| formula | symmetry | method | bulk modulus [GPa] |
|---|---|---|---|
| trigonal intermetallic DyTh2 | P-3m1 | r2SCAN+D4 | 51 |
| monoclinic intermetallic Pd8AgAu2 | C2/m | r2SCAN meta-GGA | 169 |
| hexagonal hafnium tin nitride (Hf4SnN3) | P6_3/mmc | r2SCAN meta-GGA | 201 |
| orthorhombic intermetallic BaCaAg3 | Cmcm | DFT (PBEsol) | 39 |
| monoclinic InSb2Se3 | C2/m | r2SCAN+rVV10 | 22 |
| tetragonal silver mercury aluminum sulfide (AgHg2AlS4) | I-42m | r2SCAN+rVV10 | 66 |
| tetragonal TiGeO4 | I4_1md | r2SCAN+rVV10 | 248 |
| monoclinic BaSrMgSi2O7 | P2_1 | r2SCAN meta-GGA | 92 |
| monoclinic rubidium silver antimonide (RbAg3Sb2) | C2/m | r2SCAN meta-GGA | 41 |
| orthorhombic potassium erbium copper telluride (K3Er4Cu5Te10) | Pmn2_1 | r2SCAN+rVV10 | 39 |
| rhombohedral hafnium zirconium nitride (Hf12ZrN7) | R-3 | DFT (PBEsol) | 188 |
| orthorhombic cesium molybdenum sulfide (Cs2MoS4) | Pnma | r2SCAN meta-GGA | 14 |